DFT results

compound & case & theory & remark & result \\
\hline
(2×1) reconstruction of clean Si(001) & band of the antisymmetric deformation of SiH3 bonded to Ge (2 modes per cell) at the reacting site after the step SiH4(g) → SiH3* + H* (at neighbouring atoms of two dimers in one row (bare Si and bare Ge)), slab model with a cell area of 2.4 nm² & r2SCAN+rVV10 & not checked against measurements; this method's intensities are noisy on Si and Ge, and weak ones by twofold or more; the product may have lower forms & IR intensity per cell with the field normal to the surface 1.1 km/mol \\
a-SiO2 terminated by OH at an areal density of 4.1 nm⁻² & band of the scissor of SiH2 bonded to I and O (one mode per cell) at the reacting site after the step O-H* + SiH2I2 → O-SiH2I* + HI, slab model with a cell area of 1.5 nm² & DFT-PBEsol & not checked against measurements; one small patch, and a learned potential made the glass; the product may have lower forms; rough, from few k-points & IIR per cell (in-plane, x + y) 35 km/mol \\